r²SCAN on HSE06 geometries run on h-boron nitride, Be_B–Be_B pair, at the measured lattice, charge +1, spin 3/2, about C1 symmetry, nucleus: N with 2 B at 1.45 Å and 1 Be at 1.66 Å, 2.68 Å from the atom with the most spin (remark: in a test radical the isotropic part was over 25% off the all-electron value) finished: isotropic ¹⁴N hyperfine coupling a = 10.7 MHz, axial ¹⁴N hyperfine coupling b (A∥ = a + 2b) = 7.00 MHz
DD-PBE0 on HSE06 geometries run on aluminum nitride, Ca_Al–B_Al pair, charge 0, spin 1/2, about Cs symmetry, nucleus: N with 3 Al at 1.91 to 1.92 Å, with the most spin finished: isotropic ¹⁴N hyperfine coupling a = 24.6 MHz, axial ¹⁴N hyperfine coupling b (A∥ = a + 2b) = 37.1 MHz, quadrupole coupling eQVzz/h of ¹⁴N = 5.65 MHz, net spin on the atom (in its Voronoi cell) = 0.821 electrons